DFT (r2SCAN) run on bcc tantalum metal, (110) slab finished: vacuum work function = 4.85 eV [experiment: work function = 4.8 eV (single crystal, (110) face, linear temperature fit extrapolated to 0 K, thermionic emission)]
DFT (r2SCAN) run on Li-Sc-Cu-Al compound LiScCuAl (F-43m), (210) slab finished: vacuum work function = 3.33 eV